Relaxed structures from a DFT study of an adlayer of atomic O on Al-terminated NiAl(100)

They can include metastable forms and reference structures, such as a clean host or a free molecule. Learned potentials proposed many of the starting structures, and made any amorphous part.

A slab (Al48Ni36O), relaxed in rev-vdW-DF2 with the first 48 atoms held:
85
Lattice="10.3862 0 0 -3.9947 9.5872 0 0 0 22.5" pbc="T T F"
Al 1.997 0.4 6
Al 5.992 1.198 6
Al -0.399 1.997 6
Al 3.595 2.796 6
Al 7.59 3.595 6
Al 1.198 4.394 6
Al 5.193 5.193 6
Al -1.198 5.992 6
Al 2.796 6.791 6
Al 6.791 7.59 6
Al 0.399 8.389 6
Al 4.394 9.188 6
Ni 0 0 7.44
Ni 3.995 0.799 7.44
Ni 7.989 1.598 7.44
Ni 1.598 2.397 7.44
Ni 5.593 3.196 7.44
Ni -0.799 3.995 7.44
Ni 3.196 4.794 7.44
Ni 7.19 5.593 7.44
Ni 0.799 6.392 7.44
Ni 4.794 7.19 7.44
Ni -1.598 7.989 7.44
Ni 2.397 8.788 7.44
Al 1.997 0.4 8.881
Al 5.992 1.198 8.881
Al -0.399 1.997 8.881
Al 3.595 2.796 8.881
Al 7.59 3.595 8.881
Al 1.198 4.394 8.881
Al 5.193 5.193 8.881
Al -1.198 5.992 8.881
Al 2.796 6.791 8.881
Al 6.791 7.59 8.881
Al 0.399 8.389 8.881
Al 4.394 9.188 8.881
Ni 0 0 10.321
Ni 3.995 0.799 10.321
Ni 7.989 1.598 10.321
Ni 1.598 2.397 10.321
Ni 5.593 3.196 10.321
Ni -0.799 3.995 10.321
Ni 3.196 4.794 10.321
Ni 7.19 5.593 10.321
Ni 0.799 6.392 10.321
Ni 4.794 7.19 10.321
Ni -1.598 7.989 10.321
Ni 2.397 8.788 10.321
Al 1.998 0.401 11.775
Al 6.011 1.197 11.769
Al -0.419 1.999 11.769
Al 3.594 2.794 11.775
Al 7.54 3.589 11.778
Al 1.19 4.411 11.769
Al 5.17 5.159 11.798
Al -1.212 6.04 11.778
Al 2.81 6.742 11.778
Al 6.814 7.624 11.798
Al 0.408 8.372 11.769
Al 4.444 9.194 11.778
Ni 4.028 0.776 13.153
Ni 1.564 2.419 13.153
Ni -0.896 4.059 13.183
Ni 7.157 5.615 13.232
Ni 4.828 7.168 13.232
Ni 2.494 8.724 13.183
Ni 7.989 1.598 13.273
Ni 0.799 6.392 13.273
Ni 0.107 0.086 13.394
Ni 5.485 3.109 13.394
Ni 3.157 4.661 13.394
Ni -1.56 8.121 13.394
Al 6.019 1.092 14.61
Al -0.427 2.104 14.611
Al 7.538 3.605 14.604
Al 1.09 4.378 14.61
Al 5.189 5.188 14.639
Al -1.227 6.036 14.604
Al 2.825 6.746 14.604
Al 6.794 7.595 14.64
Al 0.508 8.405 14.611
Al 4.446 9.178 14.604
Al 2.06 0.494 14.774
Al 3.532 2.701 14.775
O 2.796 1.597 15.929

A slab (Al48Ni36O4), relaxed in rev-vdW-DF2 with the first 48 atoms held:
88
Lattice="10.3862 0 0 -3.9947 9.5872 0 0 0 22.5" pbc="T T F"
Al 1.997 0.4 6
Al 5.992 1.198 6
Al -0.399 1.997 6
Al 3.595 2.796 6
Al 7.59 3.595 6
Al 1.198 4.394 6
Al 5.193 5.193 6
Al -1.198 5.992 6
Al 2.796 6.791 6
Al 6.791 7.59 6
Al 0.399 8.389 6
Al 4.394 9.188 6
Ni 0 0 7.44
Ni 3.995 0.799 7.44
Ni 7.989 1.598 7.44
Ni 1.598 2.397 7.44
Ni 5.593 3.196 7.44
Ni -0.799 3.995 7.44
Ni 3.196 4.794 7.44
Ni 7.19 5.593 7.44
Ni 0.799 6.392 7.44
Ni 4.794 7.19 7.44
Ni -1.598 7.989 7.44
Ni 2.397 8.788 7.44
Al 1.997 0.4 8.881
Al 5.992 1.198 8.881
Al -0.399 1.997 8.881
Al 3.595 2.796 8.881
Al 7.59 3.595 8.881
Al 1.198 4.394 8.881
Al 5.193 5.193 8.881
Al -1.198 5.992 8.881
Al 2.796 6.791 8.881
Al 6.791 7.59 8.881
Al 0.399 8.389 8.881
Al 4.394 9.188 8.881
Ni 0 0 10.321
Ni 3.995 0.799 10.321
Ni 7.989 1.598 10.321
Ni 1.598 2.397 10.321
Ni 5.593 3.196 10.321
Ni -0.799 3.995 10.321
Ni 3.196 4.794 10.321
Ni 7.19 5.593 10.321
Ni 0.799 6.392 10.321
Ni 4.794 7.19 10.321
Ni -1.598 7.989 10.321
Ni 2.397 8.788 10.321
Al 1.942 0.383 11.803
Al 5.976 1.237 11.775
Al -0.444 1.954 11.775
Al 3.588 2.853 11.803
Al 7.567 3.537 11.775
Al 1.221 4.452 11.776
Al 5.199 5.136 11.803
Al -1.153 6.035 11.775
Al 2.812 6.752 11.775
Al 6.846 7.606 11.803
Al 0.358 8.389 11.775
Al 4.436 9.188 11.775
Ni 2.396 8.789 13.038
Ni 3.931 0.841 13.063
Ni 1.512 2.454 13.112
Ni 7.276 5.535 13.111
Ni 4.856 7.149 13.063
Ni -0.799 3.993 13.163
Ni 7.888 1.447 13.365
Ni 0.901 6.543 13.366
Ni 5.503 3.158 13.518
Ni 3.283 4.833 13.518
Ni -1.596 8.085 13.519
Ni 6.39 9.492 13.519
Al -0.46 2.021 14.572
Al 7.63 3.549 14.569
Al 1.153 4.441 14.57
Al -1.141 5.97 14.57
Al 5.911 1.134 14.706
Al 2.876 6.858 14.706
Al 0.429 8.489 14.706
Al 4.364 9.09 14.706
Al 1.98 0.529 14.766
Al 3.469 2.764 14.766
Al 5.316 5.228 14.765
Al 6.806 7.462 14.765
O 5.15 0.029 15.817
O 3.641 7.96 15.818
O 2.619 1.716 15.886
O 6.17 6.272 15.885

A slab (Al48Ni36O4), relaxed in rev-vdW-DF2 with the first 48 atoms held:
88
Lattice="10.3862 0 0 -3.9947 9.5872 0 0 0 22.5" pbc="T T F"
Al 1.997 0.4 6
Al 5.992 1.198 6
Al -0.399 1.997 6
Al 3.595 2.796 6
Al 7.59 3.595 6
Al 1.198 4.394 6
Al 5.193 5.193 6
Al -1.198 5.992 6
Al 2.796 6.791 6
Al 6.791 7.59 6
Al 0.399 8.389 6
Al 4.394 9.188 6
Ni 0 0 7.44
Ni 3.995 0.799 7.44
Ni 7.989 1.598 7.44
Ni 1.598 2.397 7.44
Ni 5.593 3.196 7.44
Ni -0.799 3.995 7.44
Ni 3.196 4.794 7.44
Ni 7.19 5.593 7.44
Ni 0.799 6.392 7.44
Ni 4.794 7.19 7.44
Ni -1.598 7.989 7.44
Ni 2.397 8.788 7.44
Al 1.997 0.4 8.881
Al 5.992 1.198 8.881
Al -0.399 1.997 8.881
Al 3.595 2.796 8.881
Al 7.59 3.595 8.881
Al 1.198 4.394 8.881
Al 5.193 5.193 8.881
Al -1.198 5.992 8.881
Al 2.796 6.791 8.881
Al 6.791 7.59 8.881
Al 0.399 8.389 8.881
Al 4.394 9.188 8.881
Ni 0 0 10.321
Ni 3.995 0.799 10.321
Ni 7.989 1.598 10.321
Ni 1.598 2.397 10.321
Ni 5.593 3.196 10.321
Ni -0.799 3.995 10.321
Ni 3.196 4.794 10.321
Ni 7.19 5.593 10.321
Ni 0.799 6.392 10.321
Ni 4.794 7.19 10.321
Ni -1.598 7.989 10.321
Ni 2.397 8.788 10.321
Al 1.969 0.446 11.736
Al 7.644 3.587 11.736
Al 5.165 5.239 11.736
Al 0.453 8.381 11.736
Al 6.013 1.154 11.761
Al 3.546 2.798 11.761
Al 1.187 4.377 11.841
Al -1.178 5.947 11.761
Al 6.742 7.592 11.761
Al 4.383 9.171 11.841
Al -0.386 2.017 11.864
Al 2.81 6.811 11.863
Ni 3.997 0.802 13.064
Ni 5.597 3.202 13.058
Ni 7.192 5.595 13.064
Ni -1.594 7.996 13.058
Ni 7.919 1.621 13.216
Ni 3.244 4.738 13.216
Ni 0.729 6.415 13.216
Ni -3.946 9.532 13.216
Ni 1.579 2.482 13.574
Ni -0.713 4.011 13.574
Ni 4.775 7.276 13.574
Ni 2.482 8.804 13.574
Al 2.064 0.363 14.517
Al 7.531 3.643 14.516
Al 5.259 5.157 14.517
Al 0.34 8.436 14.517
Al 5.907 1.266 14.708
Al 3.69 2.744 14.708
Al -1.283 6.06 14.707
Al 6.886 7.538 14.707
Al -0.434 1.946 14.826
Al 2.762 6.739 14.826
Al 1.275 4.509 14.852
Al 4.47 9.302 14.852
O 4.829 2.051 15.859
O -2.362 6.843 15.858
O 9.214 0.837 15.975
O 2.023 5.632 15.975

A slab (Al48Ni36O4), relaxed in rev-vdW-DF2 with the first 48 atoms held:
88
Lattice="10.3862 0 0 -3.9947 9.5872 0 0 0 22.5" pbc="T T F"
Al 1.997 0.4 6
Al 5.992 1.198 6
Al -0.399 1.997 6
Al 3.595 2.796 6
Al 7.59 3.595 6
Al 1.198 4.394 6
Al 5.193 5.193 6
Al -1.198 5.992 6
Al 2.796 6.791 6
Al 6.791 7.59 6
Al 0.399 8.389 6
Al 4.394 9.188 6
Ni 0 0 7.44
Ni 3.995 0.799 7.44
Ni 7.989 1.598 7.44
Ni 1.598 2.397 7.44
Ni 5.593 3.196 7.44
Ni -0.799 3.995 7.44
Ni 3.196 4.794 7.44
Ni 7.19 5.593 7.44
Ni 0.799 6.392 7.44
Ni 4.794 7.19 7.44
Ni -1.598 7.989 7.44
Ni 2.397 8.788 7.44
Al 1.997 0.4 8.881
Al 5.992 1.198 8.881
Al -0.399 1.997 8.881
Al 3.595 2.796 8.881
Al 7.59 3.595 8.881
Al 1.198 4.394 8.881
Al 5.193 5.193 8.881
Al -1.198 5.992 8.881
Al 2.796 6.791 8.881
Al 6.791 7.59 8.881
Al 0.399 8.389 8.881
Al 4.394 9.188 8.881
Ni 0 0 10.321
Ni 3.995 0.799 10.321
Ni 7.989 1.598 10.321
Ni 1.598 2.397 10.321
Ni 5.593 3.196 10.321
Ni -0.799 3.995 10.321
Ni 3.196 4.794 10.321
Ni 7.19 5.593 10.321
Ni 0.799 6.392 10.321
Ni 4.794 7.19 10.321
Ni -1.598 7.989 10.321
Ni 2.397 8.788 10.321
Al 1.962 0.371 11.799
Al 6.021 1.243 11.761
Al -0.412 1.954 11.8
Al 3.608 2.84 11.799
Al 7.561 3.551 11.76
Al 1.233 4.422 11.799
Al 5.159 5.165 11.799
Al -1.169 6.036 11.761
Al 2.784 6.747 11.8
Al 6.804 7.632 11.799
Al 0.37 8.345 11.761
Al 4.429 9.216 11.799
Ni 4.01 0.788 13.091
Ni 1.598 2.396 13.078
Ni -0.815 4.006 13.091
Ni 7.207 5.581 13.092
Ni 4.793 7.192 13.078
Ni 2.381 8.799 13.092
Ni 8.082 1.536 13.436
Ni 5.5 3.257 13.435
Ni 0.891 6.33 13.434
Ni -1.69 8.051 13.435
Ni 0.001 -0.001 13.615
Ni 3.196 4.793 13.615
Al 5.978 1.177 14.527
Al 7.604 3.616 14.526
Al -1.211 5.972 14.525
Al 0.414 8.409 14.525
Al 2.061 0.477 14.766
Al -0.353 2.085 14.764
Al 3.549 2.709 14.766
Al 1.135 4.318 14.765
Al 5.256 5.27 14.764
Al 2.842 6.879 14.764
Al 6.745 7.501 14.764
Al 4.331 9.111 14.765
O 2.901 1.528 15.89
O 0.293 3.267 15.889
O 6.1 6.319 15.888
O 3.488 8.061 15.888

A slab (Al48Ni36O4), relaxed in rev-vdW-DF2 with the first 48 atoms held:
88
Lattice="10.3862 0 0 -3.9947 9.5872 0 0 0 22.5" pbc="T T F"
Al 1.997 0.4 6
Al 5.992 1.198 6
Al -0.399 1.997 6
Al 3.595 2.796 6
Al 7.59 3.595 6
Al 1.198 4.394 6
Al 5.193 5.193 6
Al -1.198 5.992 6
Al 2.796 6.791 6
Al 6.791 7.59 6
Al 0.399 8.389 6
Al 4.394 9.188 6
Ni 0 0 7.44
Ni 3.995 0.799 7.44
Ni 7.989 1.598 7.44
Ni 1.598 2.397 7.44
Ni 5.593 3.196 7.44
Ni -0.799 3.995 7.44
Ni 3.196 4.794 7.44
Ni 7.19 5.593 7.44
Ni 0.799 6.392 7.44
Ni 4.794 7.19 7.44
Ni -1.598 7.989 7.44
Ni 2.397 8.788 7.44
Al 1.997 0.4 8.881
Al 5.992 1.198 8.881
Al -0.399 1.997 8.881
Al 3.595 2.796 8.881
Al 7.59 3.595 8.881
Al 1.198 4.394 8.881
Al 5.193 5.193 8.881
Al -1.198 5.992 8.881
Al 2.796 6.791 8.881
Al 6.791 7.59 8.881
Al 0.399 8.389 8.881
Al 4.394 9.188 8.881
Ni 0 0 10.321
Ni 3.995 0.799 10.321
Ni 7.989 1.598 10.321
Ni 1.598 2.397 10.321
Ni 5.593 3.196 10.321
Ni -0.799 3.995 10.321
Ni 3.196 4.794 10.321
Ni 7.19 5.593 10.321
Ni 0.799 6.392 10.321
Ni 4.794 7.19 10.321
Ni -1.598 7.989 10.321
Ni 2.397 8.788 10.321
Al 1.939 0.411 11.726
Al 5.226 5.144 11.726
Al 5.97 1.204 11.773
Al -0.456 1.991 11.801
Al 3.58 2.846 11.758
Al 7.605 3.54 11.801
Al 1.178 4.457 11.817
Al -1.132 5.998 11.817
Al 2.788 6.8 11.763
Al 6.843 7.595 11.758
Al 0.411 8.385 11.763
Al 4.408 9.169 11.773
Ni 1.538 2.453 13.116
Ni 7.265 5.559 13.116
Ni 2.385 8.77 13.084
Ni 3.87 0.882 13.155
Ni 3.243 4.91 13.176
Ni 4.918 7.107 13.155
Ni -1.508 8.078 13.176
Ni 7.864 1.41 13.392
Ni 5.487 3.041 13.407
Ni 6.289 9.431 13.407
Ni -0.722 4.11 13.493
Ni 0.852 6.471 13.602
Al 1.904 0.465 14.491
Al 5.289 5.132 14.491
Al -0.449 1.968 14.555
Al 7.582 3.538 14.555
Al 5.901 1.113 14.74
Al 3.456 2.865 14.696
Al 2.912 6.843 14.726
Al 6.908 7.488 14.696
Al 0.403 8.515 14.726
Al 4.35 9.071 14.74
Al 1.286 4.395 14.801
Al -1.232 6.074 14.801
O 5.05 0.087 15.872
O 2.433 3.639 15.903
O -2.37 6.841 15.903
O 3.73 7.891 15.872

A slab (Al48Ni36O6), relaxed in rev-vdW-DF2 with the first 48 atoms held:
90
Lattice="10.3862 0 0 -3.9947 9.5872 0 0 0 22.5" pbc="T T F"
Al 1.997 0.4 6
Al 5.992 1.198 6
Al -0.399 1.997 6
Al 3.595 2.796 6
Al 7.59 3.595 6
Al 1.198 4.394 6
Al 5.193 5.193 6
Al -1.198 5.992 6
Al 2.796 6.791 6
Al 6.791 7.59 6
Al 0.399 8.389 6
Al 4.394 9.188 6
Ni 0 0 7.44
Ni 3.995 0.799 7.44
Ni 7.989 1.598 7.44
Ni 1.598 2.397 7.44
Ni 5.593 3.196 7.44
Ni -0.799 3.995 7.44
Ni 3.196 4.794 7.44
Ni 7.19 5.593 7.44
Ni 0.799 6.392 7.44
Ni 4.794 7.19 7.44
Ni -1.598 7.989 7.44
Ni 2.397 8.788 7.44
Al 1.997 0.4 8.881
Al 5.992 1.198 8.881
Al -0.399 1.997 8.881
Al 3.595 2.796 8.881
Al 7.59 3.595 8.881
Al 1.198 4.394 8.881
Al 5.193 5.193 8.881
Al -1.198 5.992 8.881
Al 2.796 6.791 8.881
Al 6.791 7.59 8.881
Al 0.399 8.389 8.881
Al 4.394 9.188 8.881
Ni 0 0 10.321
Ni 3.995 0.799 10.321
Ni 7.989 1.598 10.321
Ni 1.598 2.397 10.321
Ni 5.593 3.196 10.321
Ni -0.799 3.995 10.321
Ni 3.196 4.794 10.321
Ni 7.19 5.593 10.321
Ni 0.799 6.392 10.321
Ni 4.794 7.19 10.321
Ni -1.598 7.989 10.321
Ni 2.397 8.788 10.321
Al 6.033 1.258 11.748
Al 3.635 2.856 11.748
Al 1.239 4.454 11.748
Al -1.158 6.052 11.748
Al 6.831 7.65 11.748
Al 4.434 9.247 11.748
Al 1.95 0.328 11.858
Al -0.448 1.926 11.857
Al 7.542 3.523 11.859
Al 5.145 5.121 11.858
Al 2.749 6.719 11.857
Al 0.352 8.317 11.857
Ni 4.022 0.837 12.959
Ni 1.624 2.435 12.959
Ni -0.772 4.034 12.959
Ni 7.217 5.631 12.958
Ni 4.82 7.229 12.959
Ni 2.423 8.826 12.959
Ni 7.945 1.53 13.5
Ni 5.549 3.129 13.5
Ni 3.152 4.726 13.499
Ni 0.756 6.326 13.499
Ni -1.643 7.922 13.5
Ni 6.348 9.521 13.499
Al 5.857 0.997 14.611
Al 3.461 2.595 14.611
Al 1.064 4.194 14.611
Al -1.332 5.793 14.611
Al 6.658 7.391 14.611
Al 4.26 8.987 14.611
Al 0.942 1.411 15.055
Al 8.931 3.009 15.053
Al 6.535 4.606 15.055
Al 4.138 6.204 15.054
Al 1.741 7.801 15.055
Al -0.656 9.399 15.054
O 2.614 1.321 15.783
O 0.217 2.92 15.783
O 8.206 4.519 15.782
O 5.81 6.115 15.783
O 3.412 7.713 15.784
O 1.016 9.31 15.783

A slab (Al48Ni36O6), relaxed in rev-vdW-DF2 with the first 48 atoms held:
90
Lattice="10.3862 0 0 -3.9947 9.5872 0 0 0 22.5" pbc="T T F"
Al 1.997 0.4 6
Al 5.992 1.198 6
Al -0.399 1.997 6
Al 3.595 2.796 6
Al 7.59 3.595 6
Al 1.198 4.394 6
Al 5.193 5.193 6
Al -1.198 5.992 6
Al 2.796 6.791 6
Al 6.791 7.59 6
Al 0.399 8.389 6
Al 4.394 9.188 6
Ni 0 0 7.44
Ni 3.995 0.799 7.44
Ni 7.989 1.598 7.44
Ni 1.598 2.397 7.44
Ni 5.593 3.196 7.44
Ni -0.799 3.995 7.44
Ni 3.196 4.794 7.44
Ni 7.19 5.593 7.44
Ni 0.799 6.392 7.44
Ni 4.794 7.19 7.44
Ni -1.598 7.989 7.44
Ni 2.397 8.788 7.44
Al 1.997 0.4 8.881
Al 5.992 1.198 8.881
Al -0.399 1.997 8.881
Al 3.595 2.796 8.881
Al 7.59 3.595 8.881
Al 1.198 4.394 8.881
Al 5.193 5.193 8.881
Al -1.198 5.992 8.881
Al 2.796 6.791 8.881
Al 6.791 7.59 8.881
Al 0.399 8.389 8.881
Al 4.394 9.188 8.881
Ni 0 0 10.321
Ni 3.995 0.799 10.321
Ni 7.989 1.598 10.321
Ni 1.598 2.397 10.321
Ni 5.593 3.196 10.321
Ni -0.799 3.995 10.321
Ni 3.196 4.794 10.321
Ni 7.19 5.593 10.321
Ni 0.799 6.392 10.321
Ni 4.794 7.19 10.321
Ni -1.598 7.989 10.321
Ni 2.397 8.788 10.321
Al 2.842 6.757 11.747
Al 0.311 8.45 11.745
Al 2.026 0.426 11.822
Al 5.957 1.187 11.762
Al -0.341 2.032 11.783
Al 3.642 2.775 11.834
Al 7.562 3.647 11.771
Al 1.227 4.376 11.76
Al -1.279 6.044 11.77
Al 6.807 7.538 11.807
Al 4.362 9.14 11.762
Al 5.257 5.148 11.898
Ni 10.321 0.014 12.98
Ni 8.023 1.592 13.001
Ni -0.799 4.083 12.985
Ni 0.765 6.448 13.011
Ni 2.31 8.695 13.025
Ni 3.164 4.801 13.098
Ni 4.839 7.168 13.223
Ni 1.653 2.473 13.385
Ni 5.768 3.048 13.351
Ni -1.673 7.995 13.379
Ni 4.028 0.876 13.53
Ni 7.07 5.551 13.864
Al 6.299 0.938 14.609
Al 7.896 3.399 14.641
Al 0.426 8.337 14.558
Al 1.798 0.465 14.657
Al 3.619 2.905 14.737
Al -0.971 5.886 14.67
Al 6.657 7.765 14.715
Al 1.877 5.73 14.999
Al 3.488 8.058 14.986
Al 0.263 3.359 15.057
Al 4.707 5.431 15.078
Al 9.195 0.817 15.163
O -3.682 9.413 15.676
O 7.633 0.095 15.768
O 9.204 2.529 15.776
O 0.414 5.008 15.801
O 4.306 3.948 15.945
O 3.266 6.511 15.868

A slab (Al48Ni36O6), relaxed in rev-vdW-DF2 with the first 48 atoms held:
90
Lattice="10.3862 0 0 -3.9947 9.5872 0 0 0 22.5" pbc="T T F"
Al 1.997 0.4 6
Al 5.992 1.198 6
Al -0.399 1.997 6
Al 3.595 2.796 6
Al 7.59 3.595 6
Al 1.198 4.394 6
Al 5.193 5.193 6
Al -1.198 5.992 6
Al 2.796 6.791 6
Al 6.791 7.59 6
Al 0.399 8.389 6
Al 4.394 9.188 6
Ni 0 0 7.44
Ni 3.995 0.799 7.44
Ni 7.989 1.598 7.44
Ni 1.598 2.397 7.44
Ni 5.593 3.196 7.44
Ni -0.799 3.995 7.44
Ni 3.196 4.794 7.44
Ni 7.19 5.593 7.44
Ni 0.799 6.392 7.44
Ni 4.794 7.19 7.44
Ni -1.598 7.989 7.44
Ni 2.397 8.788 7.44
Al 1.997 0.4 8.881
Al 5.992 1.198 8.881
Al -0.399 1.997 8.881
Al 3.595 2.796 8.881
Al 7.59 3.595 8.881
Al 1.198 4.394 8.881
Al 5.193 5.193 8.881
Al -1.198 5.992 8.881
Al 2.796 6.791 8.881
Al 6.791 7.59 8.881
Al 0.399 8.389 8.881
Al 4.394 9.188 8.881
Ni 0 0 10.321
Ni 3.995 0.799 10.321
Ni 7.989 1.598 10.321
Ni 1.598 2.397 10.321
Ni 5.593 3.196 10.321
Ni -0.799 3.995 10.321
Ni 3.196 4.794 10.321
Ni 7.19 5.593 10.321
Ni 0.799 6.392 10.321
Ni 4.794 7.19 10.321
Ni -1.598 7.989 10.321
Ni 2.397 8.788 10.321
Al 5.919 1.198 11.74
Al 7.593 3.593 11.708
Al -1.226 6.06 11.74
Al 2.826 6.771 11.707
Al 0.28 8.468 11.723
Al 3.622 2.808 11.813
Al 1.255 4.4 11.773
Al 6.79 7.561 11.813
Al 4.41 9.133 11.773
Al 1.978 0.413 11.885
Al -0.308 1.936 11.908
Al 5.264 5.145 11.858
Ni 7.944 1.548 12.96
Ni -0.77 4.056 12.96
Ni 0.808 6.517 12.994
Ni 2.284 8.732 12.994
Ni 3.236 4.862 13.134
Ni 4.747 7.126 13.134
Ni 5.745 3.099 13.306
Ni 7.338 5.49 13.305
Ni 1.725 2.629 13.416
Ni 6.225 9.381 13.416
Ni 3.969 1.018 13.523
Ni -1.81 7.929 13.522
Al 7.856 3.418 14.531
Al 0.337 8.431 14.466
Al 1.756 0.559 14.614
Al 6.195 0.988 14.595
Al -0.927 5.887 14.593
Al 3.715 3.073 14.771
Al 6.583 7.374 14.772
Al 1.844 5.686 14.944
Al 3.451 8.095 14.942
Al 8.994 0.915 15.091
Al 0.217 3.332 15.091
O 7.486 0.136 15.768
O 9.075 2.606 15.771
O 0.355 5.024 15.768
Al 4.546 5.626 15.82
O 3.023 6.641 15.951
O 4.118 3.998 16.192
O 5.886 6.644 16.192

A slab (Al48Ni36O8), relaxed in rev-vdW-DF2 with the first 48 atoms held:
92
Lattice="10.3862 0 0 -3.9947 9.5872 0 0 0 22.5" pbc="T T F"
Al 1.997 0.4 6
Al 5.992 1.198 6
Al -0.399 1.997 6
Al 3.595 2.796 6
Al 7.59 3.595 6
Al 1.198 4.394 6
Al 5.193 5.193 6
Al -1.198 5.992 6
Al 2.796 6.791 6
Al 6.791 7.59 6
Al 0.399 8.389 6
Al 4.394 9.188 6
Ni 0 0 7.44
Ni 3.995 0.799 7.44
Ni 7.989 1.598 7.44
Ni 1.598 2.397 7.44
Ni 5.593 3.196 7.44
Ni -0.799 3.995 7.44
Ni 3.196 4.794 7.44
Ni 7.19 5.593 7.44
Ni 0.799 6.392 7.44
Ni 4.794 7.19 7.44
Ni -1.598 7.989 7.44
Ni 2.397 8.788 7.44
Al 1.997 0.4 8.881
Al 5.992 1.198 8.881
Al -0.399 1.997 8.881
Al 3.595 2.796 8.881
Al 7.59 3.595 8.881
Al 1.198 4.394 8.881
Al 5.193 5.193 8.881
Al -1.198 5.992 8.881
Al 2.796 6.791 8.881
Al 6.791 7.59 8.881
Al 0.399 8.389 8.881
Al 4.394 9.188 8.881
Ni 0 0 10.321
Ni 3.995 0.799 10.321
Ni 7.989 1.598 10.321
Ni 1.598 2.397 10.321
Ni 5.593 3.196 10.321
Ni -0.799 3.995 10.321
Ni 3.196 4.794 10.321
Ni 7.19 5.593 10.321
Ni 0.799 6.392 10.321
Ni 4.794 7.19 10.321
Ni -1.598 7.989 10.321
Ni 2.397 8.788 10.321
Al -0.397 1.996 11.712
Al 1.201 4.393 11.713
Al 2.799 6.789 11.712
Al 4.396 9.186 11.713
Al 2.053 0.362 11.806
Al 3.651 2.759 11.806
Al 5.249 5.156 11.806
Al 6.847 7.553 11.806
Al 5.931 1.239 11.877
Al 7.529 3.636 11.877
Al -1.26 6.033 11.877
Al 0.338 8.43 11.877
Ni 10.376 0.007 13.019
Ni 8.047 1.56 13.028
Ni 1.587 2.404 13.02
Ni -0.741 3.956 13.028
Ni 3.185 4.801 13.02
Ni 0.857 6.353 13.028
Ni 4.783 7.197 13.02
Ni 2.455 8.749 13.028
Ni 3.914 0.853 13.694
Ni 5.512 3.25 13.694
Ni 7.11 5.646 13.694
Ni -1.678 8.043 13.695
Al 1.667 0.62 14.679
Al 3.264 3.017 14.68
Al 4.863 5.414 14.679
Al 6.46 7.811 14.68
Al 6.19 1.066 14.809
Al 7.788 3.463 14.809
Al -1 5.86 14.809
Al 0.597 8.257 14.809
Al 9.225 0.774 15.164
Al 0.437 3.171 15.164
Al 2.035 5.567 15.164
Al 3.633 7.965 15.164
O 7.733 1.769 15.637
O -1.055 4.165 15.637
O 0.543 6.562 15.638
O 2.141 8.959 15.637
O 0.363 1.489 15.81
O 1.961 3.886 15.811
O 3.559 6.283 15.811
O 5.156 8.68 15.811

A slab (Al48Ni36O8), relaxed in rev-vdW-DF2 with the first 48 atoms held:
92
Lattice="10.3862 0 0 -3.9947 9.5872 0 0 0 22.5" pbc="T T F"
Al 1.997 0.4 6
Al 5.992 1.198 6
Al -0.399 1.997 6
Al 3.595 2.796 6
Al 7.59 3.595 6
Al 1.198 4.394 6
Al 5.193 5.193 6
Al -1.198 5.992 6
Al 2.796 6.791 6
Al 6.791 7.59 6
Al 0.399 8.389 6
Al 4.394 9.188 6
Ni 0 0 7.44
Ni 3.995 0.799 7.44
Ni 7.989 1.598 7.44
Ni 1.598 2.397 7.44
Ni 5.593 3.196 7.44
Ni -0.799 3.995 7.44
Ni 3.196 4.794 7.44
Ni 7.19 5.593 7.44
Ni 0.799 6.392 7.44
Ni 4.794 7.19 7.44
Ni -1.598 7.989 7.44
Ni 2.397 8.788 7.44
Al 1.997 0.4 8.881
Al 5.992 1.198 8.881
Al -0.399 1.997 8.881
Al 3.595 2.796 8.881
Al 7.59 3.595 8.881
Al 1.198 4.394 8.881
Al 5.193 5.193 8.881
Al -1.198 5.992 8.881
Al 2.796 6.791 8.881
Al 6.791 7.59 8.881
Al 0.399 8.389 8.881
Al 4.394 9.188 8.881
Ni 0 0 10.321
Ni 3.995 0.799 10.321
Ni 7.989 1.598 10.321
Ni 1.598 2.397 10.321
Ni 5.593 3.196 10.321
Ni -0.799 3.995 10.321
Ni 3.196 4.794 10.321
Ni 7.19 5.593 10.321
Ni 0.799 6.392 10.321
Ni 4.794 7.19 10.321
Ni -1.598 7.989 10.321
Ni 2.397 8.788 10.321
Al 1.199 4.42 11.717
Al 4.395 9.214 11.716
Al 1.983 0.401 11.809
Al 5.979 1.187 11.78
Al -0.402 1.989 11.779
Al 3.622 2.778 11.764
Al 7.608 3.608 11.788
Al 5.179 5.195 11.809
Al -1.211 5.98 11.78
Al 2.794 6.783 11.779
Al 6.818 7.572 11.764
Al 0.417 8.401 11.788
Ni -0.696 3.969 13.044
Ni 2.5 8.762 13.044
Ni 10.313 0.009 13.053
Ni 3.123 4.803 13.053
Ni 1.632 2.51 13.154
Ni 5.676 3.14 13.226
Ni 4.828 7.304 13.154
Ni -1.515 7.934 13.226
Ni 8.005 1.536 13.301
Ni 0.815 6.329 13.301
Ni 3.761 0.806 13.471
Ni 6.957 5.6 13.47
Al 5.949 1.068 14.619
Al 3.673 2.881 14.571
Al 7.641 3.539 14.599
Al -1.242 5.861 14.619
Al 6.868 7.674 14.571
Al 0.451 8.332 14.599
Al 1.741 0.742 14.872
Al 4.937 5.536 14.871
Al 0.153 3.569 15.45
Al 3.349 8.363 15.45
Al 9.642 0.527 15.462
Al 2.452 5.32 15.462
O 3.956 4.211 15.733
O -1.507 4.312 15.705
O -3.235 9.005 15.733
O 1.688 9.105 15.705
O 0.406 1.86 15.807
O 3.601 6.653 15.807
O 1.133 4.685 16.312
O 4.328 9.48 16.312
